First-principles data

Calculations on the (001) surface of MnP-type NiGe (11.5 Å film) with PBE yield a work function Φ of 4.4 eV.
Calculations on the (001) surface of YGe3 (Cmcm) (7.8 Å film) with r²SCAN yield a work function Φ of 4.2 eV.
Calculations on the (100) surface of Al2 Pt1 (#140) (12.2 Å film) with r²SCAN yield a work function Φ of 4.1 eV.
Calculations on the (010) surface of H4 Mn1 Na1 (#65) (10.2 Å film) with PBE yield a work function Φ of 4.5 eV.